Computed values

compound & system & method & remark & result \\
\hline
amorphous SiO2 with 4.1 OH per nm² & reaction O-H* + HfCp(NMe2)3 → O-Hf(C5H5)(NMe2)2* + HNMe2 (HfCp(NMe2)3 = (cyclopentadienyl)tris(dimethylamido)hafnium) at a full inhibitor layer of (dimethylamino)trimethylsilane (bound by SiMe3(NMe2) + H* → SiC3H9* + C2H7N; 2.8 per nm²), 1.45 nm² cell & rev-vdW-DF2//r²SCAN+rVV10 & not checked against measurements; a spectator ligand has slipped on or left its metal; one patch of a glass that a learned potential made; the slab has a lower form & reaction energy (from the separated reactants to the adsorbed products) 1.47 eV \\
surface reaction CH₃O_ads → CH₃_ads + O_ads on single-crystal Ru(101̄5) & - & r²SCAN+rVV10//rev-vdW-DF2 & not checked against measurements & reaction energy (each species adsorbed separately) -1.04 eV \\
elementary step CH₃C* + * → CH₃* + C* on Mo(321) & - & rev-vdW-DF2 & not checked against measurements & reaction energy (each species adsorbed separately) -0.24 eV \\
the reaction Al(C2H5)3* + TiCl4* → Al(C2H5)3Cl* + TiCl3* on Al-terminated γ-TiAl(110) & - & optB88-vdW//rev-vdW-DF2 & this method puts whole depositions too far uphill & reaction energy (each species adsorbed separately) 0.35 eV \\
step in which surface-bound cyclopentadienyl reacts with one O adatom to leave the CCHCHCHCH ring and OH bound to Rh(211) & - & rev-vdW-DF2 & not checked against measurements & reaction energy (each species adsorbed separately) 0.01 eV \\
the reaction CCHCHCHCHC* → 2 CHCHC* on Ir(111) & - & r²SCAN+rVV10//rev-vdW-DF2 & not checked against measurements & reaction energy (each species adsorbed separately) 0.44 eV \\
W(110) (clean surface) & reaction Mo(cht)(CO)3 → C10H7MoO3* + H* (by C-H scission; Mo(cht)(CO)3 = tricarbonyl(cycloheptatriene)molybdenum) at a full inhibitor layer of 3-hexyne (bound by hexyne → C6H9* + ½ H2; 3.4 per nm²), less one molecule per cell,, A = 1.48 nm² per cell & rev-vdW-DF2//r²SCAN+rVV10 & not checked against measurements; no path to this product was searched; other bonds change too & reaction energy (from the separated reactants to the adsorbed products) -2.88 eV \\
hydroxylated monoclinic HfO₂(1̄11) with 2.3 terminal and 2.3 bridging OH/nm² & reaction O-Hf(NEtMe)3* + O → O-Hf(NEtMe)2(NMeCHMe)* + OH (hydrogen abstraction by a radical; following O-H* + Hf(NEtMe)4 → O-Hf(NEtMe)3* + HNEtMe; the grafted Hf is bonded to two O of the surface), A = 1.31 nm² per surface cell & HSE06-D3(BJ)//r²SCAN+rVV10 & not checked against measurements & reaction energy (from the separated reactants to the separated products) -0.59 eV; reaction energy (from the separated reactants to the separated products, at the best site found) -0.65 eV \\